Computed values

Task: estimate the DFT (LDA) result for Pb2Bi2S5 in P3m1 (P3m1 order with 21% unlike pairs) (remark: doubtful: it includes the strain energy of another functional's geometry).
Answer: ΔE relative to the P-3m1 ordered structure (29% unlike pairs) 51.99 meV atom⁻¹